{"formula": "a-InGaZnO4 at a low density of 4.75 g/cm³", "case": "Zn atom (bonded to 4 O; 3.44 Å from the defect) at an O vacancy (charge 0; the missing O was bonded to 3 In; nearest metals In at 1.7 Å, In at 1.9 Å, In at 2.0 Å, Zn at 3.1 Å and Zn at 3.4 Å)", "xc": "HSE06 on r²SCAN geometries", "remark": "such values missed their lab check; a learned potential made the glass", "⁶⁷Zn quadrupole coupling constant (C_Q) [MHz]": -5.6}